V4Si [R-3c, No. 167] | DFT (r2SCAN) | density 5.98 g/cm³ | energy above competing phases 0 meV/atom | cohesive energy 5.09 eV/atom | states at Fermi level 1.28 per eV per atom
FeMnB [Ima2, No. 46], (233) slab | DFT (r2SCAN) | surface energy 2.59 J/m²